Simulation summary

With r²SCAN, we obtain for Sr2ScGaO5 (Ima2) a root mean square displacement (RMSD) of Sr along the crystallographic a axis at 298 K of 0.077 Å, an rms displacement of Sr along the b axis at 298 K of 0.082 Å, a 298 K rms displacement ⟨u_c²⟩^(1/2) of strontium atoms of 0.095 Å, a root mean square displacement (RMSD) of Sc along the crystallographic a axis at 298 K of 0.087 Å, an rms displacement of Sc along the b axis at 298 K of 0.059 Å and a 298 K rms displacement ⟨u_c²⟩^(1/2) of scandium atoms of 0.060 Å.
With r²SCAN, we obtain for monoclinic Zr2Ni7 (C2/m) a superconducting critical temperature T_c at μ* = 0.10 of 0.00 K and a superconducting critical temperature T_c at μ* = 0.16 of 0.00 K.
Calculations on rhombohedral Ca3SeF3 (R-3) with r²SCAN yield a Fröhlich α (electrons) of 3.57, a polaron binding energy for electrons of 153 meV, an effective mass of the electron polaron of 4.9 m_0, a hole Fröhlich parameter α_h of 5.99 and a ⟨ħω_LO⟩ of 40 meV.
With r2SCAN+rVV10, we obtain for triclinic PbC4NH5S2 (P-1) a root mean square displacement (RMSD) of N along the crystallographic a axis at 298 K of 0.184 Å, an rms displacement of N along the b axis at 298 K of 0.174 Å, a 298 K rms displacement ⟨u_c²⟩^(1/2) of nitrogen atoms of 0.166 Å, a root mean square displacement (RMSD) of H along the crystallographic a axis at 298 K of 0.223 Å, an rms displacement of H along the b axis at 298 K of 0.212 Å and a 298 K rms displacement ⟨u_c²⟩^(1/2) of hydrogen atoms of 0.207 Å.